Simulation summary

At the scalar-relativistic CCSD(T) level, an isolated pair of neutral C and Tc atoms (lowest electronic state found, classical scattering by the repulsive part of the potential, by centre-of-mass energy) (remark: not checked against measurements) shows a transport cross section at 100 eV of 2.36 Å², a transport cross section at 300 eV of 1.44 Å², a transport cross section at 1000 eV of 0.682 Å² and a transport cross section at 3000 eV of 0.300 Å².
At the scalar-relativistic r2SCAN level, the xenon–bismuth neutral-atom pair in isolation (CM-frame energies, classical scattering off the repulsive wall of the lowest electronic state found) (remark: not checked against measurements) shows a transport cross section at 100 eV of 6.66 Å², a transport cross section at 300 eV of 4.21 Å², a transport cross section at 1000 eV of 2.41 Å² and a transport cross section at 3000 eV of 1.33 Å².
At the scalar-relativistic Hartree-Fock level, the lithium–silver neutral-atom pair in isolation (CM-frame energies, classical scattering off the repulsive wall of the lowest electronic state found) (remark: not checked against measurements) shows a transport cross section at 100 eV of 2.05 Å², a transport cross section at 300 eV of 1.05 Å², a transport cross section at 1000 eV of 0.456 Å² and a transport cross section at 3000 eV of 0.183 Å².
According to scalar-relativistic CCSD(T), the boron–germanium neutral-atom pair in isolation (CM-frame energies, classical scattering off the repulsive wall of the lowest electronic state found) (remark: not checked against measurements) has a transport cross section at 100 eV of 2.07 Å², a transport cross section at 300 eV of 1.11 Å², a transport cross section at 1000 eV of 0.502 Å² and a transport cross section at 3000 eV of 0.199 Å².
At the scalar-relativistic ωB97M-V level, an isolated pair of neutral Ar and Br atoms (lowest electronic state found, classical scattering by the repulsive part of the potential, by centre-of-mass energy) (remark: not checked against measurements) shows a transport cross section at 100 eV of 4.11 Å², a transport cross section at 300 eV of 2.40 Å², a transport cross section at 1000 eV of 1.14 Å² and a transport cross section at 3000 eV of 0.551 Å².
According to scalar-relativistic LDA, an isolated pair of neutral F and W atoms (lowest electronic state found, classical scattering by the repulsive part of the potential, by centre-of-mass energy) (remark: not checked against measurements) has a transport cross section at 100 eV of 2.86 Å², a transport cross section at 300 eV of 1.80 Å², a transport cross section at 1000 eV of 0.968 Å² and a transport cross section at 3000 eV of 0.479 Å².
According to scalar-relativistic Hartree-Fock, the magnesium–hafnium neutral-atom pair in isolation (CM-frame energies, classical scattering off the repulsive wall of the lowest electronic state found) (remark: not checked against measurements) has a transport cross section at 100 eV of 3.89 Å², a transport cross section at 300 eV of 2.23 Å², a transport cross section at 1000 eV of 1.13 Å² and a transport cross section at 3000 eV of 0.567 Å².
At the scalar-relativistic Hartree-Fock level, the silver–iridium neutral-atom pair in isolation (CM-frame energies, classical scattering off the repulsive wall of the lowest electronic state found) (remark: not checked against measurements) shows a transport cross section at 100 eV of 5.40 Å², a transport cross section at 300 eV of 3.49 Å², a transport cross section at 1000 eV of 2.05 Å² and a transport cross section at 3000 eV of 1.17 Å².
According to scalar-relativistic ωB97M-V, an isolated pair of neutral Kr and Ru atoms (lowest electronic state found, classical scattering by the repulsive part of the potential, by centre-of-mass energy) (remark: not checked against measurements) has a transport cross section at 100 eV of 4.70 Å², a transport cross section at 300 eV of 3.01 Å², a transport cross section at 1000 eV of 1.65 Å² and a transport cross section at 3000 eV of 0.858 Å².
According to scalar-relativistic r2SCAN, the krypton–iridium neutral-atom pair in isolation (CM-frame energies, classical scattering off the repulsive wall of the lowest electronic state found) (remark: not checked against measurements) has a transport cross section at 100 eV of 4.95 Å², a transport cross section at 300 eV of 3.25 Å², a transport cross section at 1000 eV of 1.86 Å² and a transport cross section at 3000 eV of 1.02 Å².
At the scalar-relativistic Hartree-Fock level, an isolated pair of neutral As and Br atoms (lowest electronic state found, classical scattering by the repulsive part of the potential, by centre-of-mass energy) (remark: not checked against measurements) shows a transport cross section at 100 eV of 4.31 Å², a transport cross section at 300 eV of 2.59 Å², a transport cross section at 1000 eV of 1.41 Å² and a transport cross section at 3000 eV of 0.738 Å².
At the scalar-relativistic MP2 level, the zinc–lanthanum neutral-atom pair in isolation (CM-frame energies, classical scattering off the repulsive wall of the lowest electronic state found) (remark: not checked against measurements; less sure, as one determinant describes the pair poorly) shows a transport cross section at 100 eV of 4.61 Å², a transport cross section at 300 eV of 2.88 Å², a transport cross section at 1000 eV of 1.63 Å² and a transport cross section at 3000 eV of 0.864 Å².
According to scalar-relativistic ωB97M-V, an isolated pair of neutral B and Cl atoms (lowest electronic state found, classical scattering by the repulsive part of the potential, by centre-of-mass energy) (remark: not checked against measurements) has a transport cross section at 100 eV of 1.96 Å², a transport cross section at 300 eV of 0.961 Å², a transport cross section at 1000 eV of 0.379 Å² and a transport cross section at 3000 eV of 0.137 Å².
According to scalar-relativistic LDA, the silver–cesium neutral-atom pair in isolation (CM-frame energies, classical scattering off the repulsive wall of the lowest electronic state found) (remark: not checked against measurements) has a transport cross section at 100 eV of 5.41 Å², a transport cross section at 300 eV of 3.56 Å², a transport cross section at 1000 eV of 2.04 Å² and a transport cross section at 3000 eV of 1.10 Å².
At the scalar-relativistic CCSD(T) level, the iron–tantalum neutral-atom pair in isolation (CM-frame energies, classical scattering off the repulsive wall of the lowest electronic state found) (remark: not checked against measurements; less sure, as one determinant describes the pair poorly) shows a transport cross section at 100 eV of 3.79 Å² and a transport cross section at 300 eV of 2.55 Å².
At the scalar-relativistic CCSD(T) level, an isolated pair of neutral Na and Zr atoms (lowest electronic state found, classical scattering by the repulsive part of the potential, by centre-of-mass energy) (remark: not checked against measurements; less sure, as one determinant describes the pair poorly) shows a transport cross section at 100 eV of 3.46 Å², a transport cross section at 300 eV of 1.90 Å², a transport cross section at 1000 eV of 0.946 Å² and a transport cross section at 3000 eV of 0.435 Å².
According to scalar-relativistic Hartree-Fock, the zirconium–palladium neutral-atom pair in isolation (CM-frame energies, classical scattering off the repulsive wall of the lowest electronic state found) (remark: not checked against measurements) has a transport cross section at 100 eV of 4.60 Å², a transport cross section at 300 eV of 3.03 Å², a transport cross section at 1000 eV of 1.77 Å² and a transport cross section at 3000 eV of 0.943 Å².
According to scalar-relativistic Hartree-Fock, the palladium–tin neutral-atom pair in isolation (CM-frame energies, classical scattering off the repulsive wall of the lowest electronic state found) (remark: not checked against measurements) has a transport cross section at 100 eV of 5.38 Å², a transport cross section at 300 eV of 3.49 Å², a transport cross section at 1000 eV of 1.95 Å² and a transport cross section at 3000 eV of 1.07 Å².
At the scalar-relativistic CCSD(T) level, the gallium–tantalum neutral-atom pair in isolation (CM-frame energies, classical scattering off the repulsive wall of the lowest electronic state found) (remark: not checked against measurements; less sure, as one determinant describes the pair poorly) shows a transport cross section at 100 eV of 4.49 Å².
At the scalar-relativistic Hartree-Fock level, the silver–indium neutral-atom pair in isolation (CM-frame energies, classical scattering off the repulsive wall of the lowest electronic state found) (remark: not checked against measurements) shows a transport cross section at 100 eV of 5.45 Å², a transport cross section at 300 eV of 3.51 Å², a transport cross section at 1000 eV of 1.95 Å² and a transport cross section at 3000 eV of 1.07 Å².
At the scalar-relativistic ωB97M-V level, the rubidium–rhodium neutral-atom pair in isolation (CM-frame energies, classical scattering off the repulsive wall of the lowest electronic state found) (remark: not checked against measurements) shows a transport cross section at 100 eV of 4.59 Å², a transport cross section at 300 eV of 3.01 Å², a transport cross section at 1000 eV of 1.70 Å² and a transport cross section at 3000 eV of 0.885 Å².
At the scalar-relativistic PBE0 level, the indium–hafnium neutral-atom pair in isolation (CM-frame energies, classical scattering off the repulsive wall of the lowest electronic state found) (remark: not checked against measurements) shows a transport cross section at 100 eV of 5.44 Å², a transport cross section at 300 eV of 3.47 Å², a transport cross section at 1000 eV of 2.00 Å² and a transport cross section at 3000 eV of 1.13 Å².
At the scalar-relativistic LDA level, the silicon–zirconium neutral-atom pair in isolation (CM-frame energies, classical scattering off the repulsive wall of the lowest electronic state found) (remark: not checked against measurements) shows a transport cross section at 100 eV of 3.80 Å², a transport cross section at 300 eV of 2.25 Å², a transport cross section at 1000 eV of 1.08 Å² and a transport cross section at 3000 eV of 0.510 Å².
According to scalar-relativistic CCSD(T), an isolated pair of neutral He and Ne atoms (lowest electronic state found, classical scattering by the repulsive part of the potential, by centre-of-mass energy) (remark: the same calculation in r2SCAN missed its lab check on noble gases' repulsion below 80 eV) has a transport cross section at 100 eV of 0.805 Å², a transport cross section at 300 eV of 0.311 Å², a transport cross section at 1000 eV of 0.101 Å² and a transport cross section at 3000 eV of 0.0279 Å².
According to scalar-relativistic ωB97M-V, the carbon–potassium neutral-atom pair in isolation (CM-frame energies, classical scattering off the repulsive wall of the lowest electronic state found) (remark: not checked against measurements) has a transport cross section at 100 eV of 2.05 Å², a transport cross section at 300 eV of 1.13 Å², a transport cross section at 1000 eV of 0.452 Å² and a transport cross section at 3000 eV of 0.174 Å².
At the scalar-relativistic PBE0 level, the selenium–silver neutral-atom pair in isolation (CM-frame energies, classical scattering off the repulsive wall of the lowest electronic state found) (remark: not checked against measurements) shows a transport cross section at 100 eV of 4.51 Å², a transport cross section at 300 eV of 2.94 Å², a transport cross section at 1000 eV of 1.64 Å² and a transport cross section at 3000 eV of 0.857 Å².
At the scalar-relativistic ωB97M-V level, the neon–vanadium neutral-atom pair in isolation (CM-frame energies, classical scattering off the repulsive wall of the lowest electronic state found) (remark: not checked against measurements) shows a transport cross section at 100 eV of 2.56 Å², a transport cross section at 300 eV of 1.36 Å², a transport cross section at 1000 eV of 0.655 Å² and a transport cross section at 3000 eV of 0.284 Å².
At the scalar-relativistic ωB97M-V level, an isolated pair of neutral Be and Si atoms (lowest electronic state found, classical scattering by the repulsive part of the potential, by centre-of-mass energy) (remark: not checked against measurements) shows a transport cross section at 100 eV of 1.58 Å², a transport cross section at 300 eV of 0.757 Å², a transport cross section at 1000 eV of 0.285 Å² and a transport cross section at 3000 eV of 0.0900 Å².
At the scalar-relativistic Hartree-Fock level, the lithium–germanium neutral-atom pair in isolation (CM-frame energies, classical scattering off the repulsive wall of the lowest electronic state found) (remark: not checked against measurements) shows a transport cross section at 100 eV of 1.70 Å², a transport cross section at 300 eV of 0.860 Å², a transport cross section at 1000 eV of 0.335 Å² and a transport cross section at 3000 eV of 0.127 Å².
According to scalar-relativistic r2SCAN, the selenium–gold neutral-atom pair in isolation (CM-frame energies, classical scattering off the repulsive wall of the lowest electronic state found) (remark: not checked against measurements) has a transport cross section at 100 eV of 4.83 Å², a transport cross section at 300 eV of 3.20 Å², a transport cross section at 1000 eV of 1.83 Å² and a transport cross section at 3000 eV of 1.01 Å².
At the scalar-relativistic MP2 level, the argon–antimony neutral-atom pair in isolation (CM-frame energies, classical scattering off the repulsive wall of the lowest electronic state found) (remark: not checked against measurements) shows a transport cross section at 100 eV of 4.71 Å², a transport cross section at 300 eV of 2.76 Å², a transport cross section at 1000 eV of 1.40 Å² and a transport cross section at 3000 eV of 0.683 Å².
According to scalar-relativistic Hartree-Fock, an isolated pair of neutral P and Zn atoms (lowest electronic state found, classical scattering by the repulsive part of the potential, by centre-of-mass energy) (remark: not checked against measurements) has a transport cross section at 100 eV of 3.05 Å², a transport cross section at 300 eV of 1.80 Å², a transport cross section at 1000 eV of 0.933 Å² and a transport cross section at 3000 eV of 0.436 Å².